Simulation summary

monoclinic YAuSi3 (#10)
functional: r2SCAN meta-GGA
DOS(E_F): 0.25 per eV per atom